DFT results

HSE06 run on cubic InP (space group F-43m, #216), Rh at the In position (Rh_In) finished: distance from the Rh atom to its nearest neighbour, P (charge 0) = 2.30 Å, displacement of the Rh atom from the lattice site (charge 0) = 0.21 Å, distance from the Rh atom to its nearest neighbour, P (charge -1) = 2.29 Å, displacement of the Rh atom from the lattice site (charge -1) = 0.12 Å